Simulation summary

amorphous ZrO2/amorphous Al2O3 heterostructure, O atom (bonded to 3 Al at 1.75 to 1.96 Å; 4.3 Å from the defect's centre; 4.7 Å into the amorphous Al2O3 from the interface) at an O vacancy (charge +2; 3.0 Å into the amorphous Al2O3 from the interface) in a stack by HSE06 ΔSCF (remark: atoms' shifts narrowly missed their lab check; one small model of the interface; includes a wider rearrangement of the stack; includes this model's interface dipole) → ΔE_B(O 1s) referenced to the average line position inside the a-ZrO2 layer without the defect 1.35 eV